Computed values

When Si3Ge (space group P-4m2) with substitutional P occupying 1.04% of the Si sublattice (3.8×10²⁰ atoms/cm³) (ordered alloy, neutral-dopant supercell, site adjacent to 4 Si atoms, cell held at the pristine r2SCAN lattice, -42m point symmetry at the site, spin-orbit coupling omitted) is calculated with LAK on r²SCAN geometries (remark: the same calculation in HSE06 missed its lab check; another form is close in energy, and other methods may prefer it), the optical effective mass (undoped host with as many electrons in rigid bands) is 0.440 m_e and the unscreened plasma energy (undoped host with as many electrons in rigid bands) is 1.09 eV.

We ran TASK on r²SCAN geometries on GaP (F-43m) with Te on 6.25% of the P sites (1.5×10²¹ cm⁻³) (periodic array of neutral dopants, at the undoped r2SCAN lattice, no spin-orbit coupling) (remark: the same calculation in HSE06 missed its lab check) and found that its optical effective mass (undoped host with as many electrons in rigid bands) is 0.399 m_e and its unscreened plasma energy (undoped host with as many electrons in rigid bands) is 2.31 eV.

We ran TASK on r²SCAN geometries on the F-43m AlSb host with germanium incorporated at 1.56% of the antimony lattice positions (2.7×10²⁰ cm⁻³) (ordered neutral dopants, r2SCAN+rVV10 lattice parameters of the pristine host, spin-orbit coupling neglected) (remark: the same calculation in HSE06 missed its lab check) and found that its optical effective mass (undoped host with as many holes in rigid bands) is 0.394 m_e and its unscreened plasma energy (undoped host with as many holes in rigid bands) is 0.967 eV.

When the F-43m BAs host with germanium incorporated at 1.56% of the arsenic lattice positions (5.7×10²⁰ cm⁻³) (neutral dopants on a regular lattice, r2SCAN cell of the dopant-free crystal, SOC off) is calculated with HSE06 on r²SCAN geometries (remark: this method missed its lab check), the optical effective mass (undoped host with as many holes in rigid bands) is 0.334 m_e and the unscreened plasma energy (undoped host with as many holes in rigid bands) is 1.53 eV.